EuC2O2N2 (R3c) by DFT (r2SCAN) -> spontaneous polarisation 3.3 μC/cm², ferroelectric switching barrier (upper bound) 24.6 meV per atom, upper bound on the polar well depth 16.6 meV per atom, upper bound on the ideal switching field 314 MV/cm, total-energy difference E(nonpolar reference) − E(polar) 16.6 meV per atom
SnHfMn2O6 (R3) by r2SCAN+U -> spontaneous polarisation 55.9 μC/cm², ferroelectric switching barrier (upper bound) 30.3 meV per atom, upper bound on the polar well depth 24.3 meV per atom, upper bound on the ideal switching field 23.1 MV/cm, total-energy difference E(nonpolar reference) − E(polar) 24.3 meV per atom